DFT results

hexagonal lanthanum sesquioxide, K at an interstitial site by r²SCAN => distance from the K atom to its nearest neighbour, O (charge 0) 2.46 Å
Si(110), with one H on each top Si atom, etch step H(g) → H (on the site's own Si), with the surface's Si-Si (the named bond) parted (the first reaction of H• near the Si-Si back bond of (*Si)(*SiH)SiH2; once the site has reacted with 1 H2), 1.25 nm² cell by r²SCAN+rVV10 => length of the new Si-H bond in the product 1.48 Å
low-density amorphous structure of InGaZnO4 at 5.24 grams per cubic centimetre, melt-quench model no. 6, without defects by LAK ΔSCF on r²SCAN geometries (remark: such values missed their lab check; a learned potential made the glass) => change in the mean binding-energy difference O 1s less In 3d (relative to crystalline In2O3) 0.22 eV, change in the mean binding-energy difference O 1s less Ga 2p (relative to crystalline β-Ga2O3) -0.17 eV, change in the mean binding-energy difference O 1s less Zn 2p (relative to crystalline ZnO) -0.39 eV
Sr3Tl5 (Cmcm), r2SCAN structure, axes b < a < c by PBEsol + Boltzmann transport with a constant mean free path (remark: the same calculation in r2SCAN missed its lab check) => apparent carrier density from the size of the mean Hall coefficient at 295 K 4.76 ×10²² cm⁻³, Hall mobility at 295 K per nm of mean free path 0.453 cm²/(V s)
amorphous In-Zn oxide (In:Zn = 2:1), In atom (bonded to 4 O and 1 H; to 5 O without the defect; 2.14 Å from the defect) at an O vacancy holding two H (charge +2; as one H on metal and a hydroxyl; the missing O was bonded to 4 In; nearest metals In at 2.1 Å, In at 2.2 Å, In at 2.7 Å, In at 3.1 Å and In at 3.5 Å) by HSE06 on r²SCAN geometries (remark: such values missed their lab check, which had only other elements; a learned potential made the glass) => quadrupole coupling C_Q of ¹¹⁵In -178 MHz
adsorbate-free Ru(0001), C atom (in C8H10O2Ru; bonded to 3 H and C; one of 2 alike) of the adsorbed product of the step Ru(dmbd)(CO)3 → Ru(dmbd)(CO)2* + CO* (dmbd = 2,3-dimethylbutadiene), θ = 0.99 nm⁻² by r²SCAN ΔSCF on r²SCAN+rVV10 geometries (remark: not checked against measurements; the product may have lower forms; a charge-transfer final state, so the main line may lie higher) => core-level C 1s binding-energy shift (relative to C bonded to 3 H and C in gaseous Ru(dmbd)(CO)3, after adding the adsorbate-free surface's work function) -1.34 eV, final-state (screening) part of the C 1s shift (relative to C bonded to 3 H and C in gaseous Ru(dmbd)(CO)3, after adding the adsorbate-free surface's work function) -1.50 eV
gas-phase dissociative electron attachment e⁻ + SiH3(CH2Ph) → SiH2(CH2Ph)⁻ + H by B2GP-PLYP-D3(BJ)//ωB97X-D3(BJ) (remark: not checked against measurements) => thermochemical threshold energy at 0 K 2.46 eV
a-SiO2 with a surface OH coverage of 4.1 per nm², reaction SiMe(NMe2)3 → SiC7H21N3(H)* (in which the surface's O-H bond parts, with what it took from the surface in brackets; SiMe(NMe2)3 = tris(dimethylamino)(methyl)silane), in-plane cell area 1.45 nm² by r²SCAN+rVV10 (remark: one patch of a glass that a learned potential made; the reference surface relaxed to a lower form; the slab has a lower form) => length of the new N-H bond in the product 1.06 Å
OH-terminated disordered RuO2 layer on Ru(0001) at 3.8 OH/nm², modelling native ruthenium oxide, reaction Ru(tmm)(CO)3 → Ru(tmm)(CO)2* + CO (Ru(tmm)(CO)3 = tricarbonyl(trimethylenemethane)ruthenium) at a full inhibitor layer of bis(dimethylamino)dimethylsilane (bound by SiMe2(NMe2)2 + H* → SiC4H12N* + C2H7N; 1.9 per nm²), less one molecule per cell,, in-plane cell area 1.57 nm² by rev-vdW-DF2//r²SCAN+rVV10 (remark: not checked against measurements; its electronic state is in doubt; one patch of a glass that a learned potential made) => reaction energy (from the separated reactants to the adsorbed products) 0.17 eV, reaction energy (from the separated reactants to the separated products) 0.41 eV
Al5W (#182), no deviation from stoichiometry by PBEsol + transition-state theory with r²SCAN vibrations (remark: the same calculation in r2SCAN missed its lab check on diffusion in compounds; a lower path may exist) => Arrhenius activation energy at 300 °C of the net-transport (not tracer) diffusivity of whole formula units (along c) 4.96 eV, log10 of the net-transport (not tracer) diffusivity of whole formula units in cm²/s at 100 °C (along c) -65.7, log10 of the net-transport (not tracer) diffusivity of whole formula units in cm²/s at 300 °C (along c) -42.3, log10 of the net-transport (not tracer) diffusivity of whole formula units in cm²/s at 400 °C (along c) -35.9
(010) 180° domain wall in orthorhombic Pca21 HfO2, with the tetragonal pattern reversed and the polar layers shifted by half a cell, at +2% biaxial strain across the polar axis by r²SCAN+rVV10 (remark: not checked against measurements) => calculated band gap (of a single domain, on the supercell's k-mesh) 4.98 eV, calculated band gap (with the walls, on the supercell's k-mesh) 4.51 eV, valence band edge relative to a single domain's 0.24 eV, conduction band edge relative to a single domain's -0.23 eV
Si–Ge bond cleavage by aqueous OH⁻ in Si(OSiH3)2(GeH3)-GeH3 (a cluster model of SiGe beneath its native oxide), associative pathway, 3 additional explicit waters, etchant concentration 1 mol/L by LC-ωPBE-D3(BJ)/SMD//B3LYP-D4 (remark: this method missed its lab check) => Gibbs energy of the reactant complex relative to the separated reactants (25 °C) 37.7 kJ/mol, Gibbs energy of the first transition state relative to the separated reactants (Si-O forms and H transfer, 25 °C) 42.3 kJ/mol, Gibbs energy of the first intermediate relative to the separated reactants (adduct, 25 °C) 8.5 kJ/mol, Gibbs energy of the second intermediate relative to the separated reactants (with the bond broken and a new group on the center, 25 °C) -16.0 kJ/mol, Gibbs energy of the third transition state relative to the separated reactants (H transfer, 25 °C) -13.3 kJ/mol, Gibbs energy of the product complex relative to the separated reactants (25 °C) -110.7 kJ/mol
clean AlN(10-10) slab, etch step *NH2 + *NH → *N + NH3(g) (NH3 forming from NH2 and a neighbouring NH; once the site has reacted with 3 HCl), 0.93 nm² slab cell by RPBE//r²SCAN+rVV10 (remark: not checked against measurements; a better way to the gas may need less; the initial surface may have a lower form) => overall barrier (largest rise from any state to a later one, desorption included) 3.34 eV
amorphous Ga-Zn oxide (Ga:Zn = 1:1), O atom (bonded to 2 Ga and 1 Zn; 2.69 Å from the defect) at an O vacancy (charge +2; the missing O was bonded to 2 Ga and 2 Zn; nearest metals Ga at 2.5 Å, Zn at 2.6 Å, Zn at 3.0 Å, Ga at 3.1 Å and Zn at 3.1 Å) by r²SCAN (remark: such values missed their lab check; a learned potential made the glass) => quadrupole coupling C_Q of ¹⁷O 6.03 MHz, field-gradient asymmetry η 0.51
AlH2F adsorbate on Al-terminated γ-TiAl (110) by r²SCAN+rVV10//rev-vdW-DF2 (remark: the same calculation in rev-vdW-DF2 missed its lab check on binding energies; a bond is so stretched that an adsorbate may be little more than its pieces; the slab's lower magnetic state isn't used) => harmonic free energy of adsorption at 10 Pa (200 °C) -1.00 eV, harmonic free energy of adsorption at 10 Pa (300 °C) -0.74 eV, harmonic free energy of adsorption at 10 Pa (400 °C) -0.49 eV
B1-phase AlN with B occupying 20.8% of cation sites, fully relaxed, single Al38B10N48 SQS by DFT-LDA (remark: the same calculation in r2SCAN+rVV10 missed its lab check) => energy relative to the wurtzite phase 402.4 meV per formula unit
adsorbate-free Mo(110), reacted GaEt3 (split into C4H10Ga (on Mo) and C2H5 (on Mo)), θ = 0.89 nm⁻² by r²SCAN on r²SCAN+rVV10 geometries (remark: other products may be lower) => work function with the adsorbate 3.80 eV
copper (#225), interstitial H paired with Ag substituting for Cu, 108 atoms in the defect-free supercell by r²SCAN => Ag-H distance (in the most stable configuration found) 3.12 Å
gas-phase dissociation RhCp(CO)(NCMe)⁺ → RhCp(NCMe) + CO⁺, NCMe: acetonitrile by ωB97M-V//ωB97X-D3(BJ) (remark: not checked against measurements) => dissociation energy at 0 K 10.18 eV
reactant complex of the gas-phase reaction Hf(N(CH3)2)4 + SiH3NHSiH3 → Hf(N(SiH3)2)(N(CH3)2)3 + HN(CH3)2, singlet; second reactant: a molecular model of an imide bridge; surface modeled: silicon nitride by ωB97X-D3(BJ) => Hf-N distance (bond that the reaction breaks) 2.22 Å, Hf-N Mayer bond order (bond that the reaction breaks) 0.56, H-N distance (bond that the reaction breaks) 1.02 Å, H-N Mayer bond order (bond that the reaction breaks) 0.88, Hf-N distance (bond that the reaction forms) 2.37 Å, Hf-N Mayer bond order (bond that the reaction forms) 0.41
hydroxylated α-Al2O3(0001) with 15.3 bridging OH/nm², reaction O-H* + O-BCl2* → (O)2BCl* + HCl (later ligand exchange; following O-H* + BCl3 → O-BCl2* + HCl; the grafted B is bonded to one O of the surface), in-plane supercell area 1.37 nm² by transition-state theory on ωB97M-V//r²SCAN+rVV10 (remark: r2SCAN+rVV10 missed its lab check on barriers) => log10 of the rate constant of crossing the barrier in s⁻¹ (100 °C) 5.9, log10 of the rate constant of crossing the barrier in s⁻¹ (200 °C) 7.3, log10 of the rate constant of crossing the barrier in s⁻¹ (300 °C) 8.2, log10 of the rate constant of crossing the barrier in s⁻¹ (400 °C) 8.8
CoCl2 (10-14), reaction Co* + en(g) → Co(en)* (en = ethylenediamine) at a top Co atom (originally bonded to 5 Cl), 1.49 nm² slab cell by RPBE//r²SCAN+rVV10 (remark: not checked against measurements) => reaction energy of the ligand's uptake -0.76 eV
bare TiN(100), Ta atom (bonded to 5 Cl, and to N of the surface) of intact adsorbed TaCl5, coverage 0.86 per nm² by PBEsol ΔSCF on r²SCAN+rVV10 geometries (remark: not checked against measurements; less sure for a transition metal in a compound) => core-level Ta 4f7/2 binding-energy shift (relative to Ta bonded to 5 Cl in gaseous TaCl5, after adding the adsorbate-free surface's work function) -6.32 eV
m-phase HfO2(010) film between TiN(001) contacts with 3.7 added oxygen atoms per square nanometer, model's 20 O atoms bonded to two Hf and one Ti in the monoclinic HfO2(010) in a stack by PBEsol on r²SCAN geometries (remark: atoms' shifts narrowly missed their lab check; one small model of the interface; the shift's zero is unsure by a few tenths of an eV) => mean initial-state O 1s binding-energy shift (relative to the mean line 3 to 5.5 Å from the metal in the monoclinic HfO2(010)) 0.01 eV, lowest initial-state O 1s binding-energy shift (relative to the mean line 3 to 5.5 Å from the metal in the monoclinic HfO2(010)) -0.15 eV, highest initial-state O 1s binding-energy shift (relative to the mean line 3 to 5.5 Å from the metal in the monoclinic HfO2(010)) 0.17 eV
aqueous GaF2(H2O)-OGa(OH)2(H2O) + HF + H3O⁺ reaction (Ga–O cleavage, Ga2O3 cluster model), pathway with the new ligand coordinating to the metal first, 3 additional explicit waters, preformed etchant complex at 1 mol/L by PBE0-D3(BJ)/SMD//B3LYP-D4 (remark: this method missed its lab check; the metal has fewer neighbors than in many solids, so may react far more easily than its film; the metal may hold too few waters; ωB97M-V's barriers on metals are below measured ones; forms with a further bridge, which can be much lower, were left out) => Gibbs energy barrier at 25 °C (largest rise from the reactants or any minimum reached first) 35.0 kJ/mol, log10 of the Eyring rate per bond in s⁻¹ (25 °C, 1 mol/L of preassociated etchant) 6.7
gaseous Li(NEtMe) by PBE0-D3(BJ) => Li-N distance (centre to ligand) 1.744 Å, intrinsic atomic orbital charge on the central Li 0.88 e, Bader charge on the central Li 0.90 e
zinc-blende aluminium antimonide, C substituting for Al, q = +1, defect density 1×10²⁰ cm⁻³, without phonon-carrier scattering by r²SCAN + T-matrix and Boltzmann transport (remark: this method missed its lab check on dopants that give free carriers; the defect's scattering is probably a little low) => reduction of the lattice thermal conductivity at 300 K 50 %, added thermal resistivity at 300 K 16 m K/kW
beta-trisilicon tetranitride, Re substituting for Si, overall spin moment 0 μB when the defect charge is -3, 1 μB when it is -4 by HISS (remark: one charge is never the lowest (negative U); an unsure charge correction) => mass-weighted displacement ΔQ between the charge states (-3/-4) 3.44 amu^½ Å, largest displacement of an atom between the charge states (-3/-4) 0.51 Å
RuF5 + AlCl3 → RuClF4 + AlCl2F (gas-phase ligand exchange) by ωB97X-D3(BJ) => Ru-Cl distance (new bond in the first product) 2.14 Å, Ru-Cl Mayer bond order (new bond in the first product) 1.23, Hirshfeld charge on the Ru in the first product 0.91 e, Al-F distance (new bond in the second product) 1.64 Å, Al-F Mayer bond order (new bond in the second product) 1.15, Hirshfeld charge on the Al in the second product 0.64 e
a-Ga-Zn-O (cation ratio Ga:Zn = 5:1), Ga atom (bonded to 4 O; 2.66 Å from the defect) at interstitial H (charge -1; as a hydroxyl; nearest metals Ga at 2.3 Å, Zn at 2.4 Å, Ga at 2.5 Å, Ga at 2.6 Å and Ga at 2.7 Å) by r²SCAN (remark: not checked against measurements; a learned potential made the glass; metals trap two of the electrons, and in HSE06 such forms are almost never as stable as charge +1; includes a lasting rearrangement of the glass; without the cell's charged background, about 0.2 eV higher per unit of positive charge; with the core hole its sign may differ) => initial-state Ga 1s binding-energy shift (relative to its element's mean in the defect-free film) 0.26 eV, initial-state Ga 1s binding-energy shift (relative to the same atom without the defect) -0.05 eV
W(110)/a-HfO2/W(110), O atom (bonded to 2 Hf at 1.98 to 2.00 Å and 1 W at 2.12 Å; 2.2 Å into the amorphous HfO2 from the electrode's outer plane) in a stack by r²SCAN ΔSCF (remark: atoms' shifts narrowly missed their lab check; one small model of the interface; the stack has a lower, rebuilt form; the shift's zero is unsure by a few tenths of an eV) => core-level O 1s binding-energy shift (relative to the mean line 3 to 5.5 Å from the metal in the amorphous HfO2) 0.18 eV
reaction RhCp(CO)2(g) + 15/2 H2(g) → Rh(s) + 2 CO(g) + 5 CH4(g) by ωB97M(2) with measured sublimation enthalpies (remark: the same calculation in ωB97M-V missed its lab check) => reaction enthalpy at 298 K -4.49 eV